HISS run on low-density a-InGaZnO4 containing one V_O, ρ = 4.75 g cm⁻³, 168-atom sample no. 2 (remark: a learned potential made the glass; not checked against measurements) finished: EC − ε(+2/0) with each charge state at its lowest-energy site = 0.38 eV